| compound | case | method | remark | energy of adsorption, negative when adsorption is favorable [eV] |
|---|---|---|---|---|
| BuNH2 adsorbed on amorphous HfO2 with 6.7 OH per nm² | coverage 0.84 × 10¹⁴ cm⁻², molecular state | ωB97M-V//r2SCAN+rVV10 | not checked against measurements; one small patch, and a learned potential made the glass | -1.58 |